Computed values

r²SCAN+SOC gives a neutral vacant N site (site 1 of 2) in Hf5Al2N3 in R-3m, no. 166 (40 atoms per supercell) an electronic DOS in a window of about ±0.4 eV centered on the Fermi energy of 0.407 states/eV per atom.